Simulation summary

Q: What does DD-PBE0 on HSE06 geometries give for the Sc–C complex (ScZr–CO) in monoclinic ZrO₂ (charge +1, spin 1, on the O site with 3 Zr at a mean 2.09 Å, about C1 symmetry, nucleus: Zr with 6 O at 2.04 to 2.33 Å and 1 C at 2.46 Å, 2.46 Å from the atom with the most spin) (remark: the isotropic part lacks core polarization)?
A: The axial ⁹¹Zr hyperfine coupling b (A∥ = a + 2b) is -5.35 MHz.